{"compound": "MnSeS", "space_group": "P3m1", "system": "(1,1) superlattice", "method": "LDA (VWN)", "magnetic moment [Bohr magnetons per atom]": 0.9}
{"compound": "Zn2VSe2S2", "space_group": "C2", "system": "(1,1) superlattice", "method": "optPBE-vdW", "magnetic moment [Bohr magnetons per atom]": 0.1}
{"compound": "Ti4GaCuZn6", "space_group": "P2/m", "system": "(1,1) superlattice", "method": "r2SCAN", "magnetic moment [Bohr magnetons per atom]": 0.5}
{"compound": "FeNi4", "space_group": "I4/m", "method": "TASK", "magnetic moment [Bohr magnetons per atom]": 1.2, "measured": "Ni0.8Fe0.2 (alloy, Fm-3m): saturation moment per atom 1 μB"}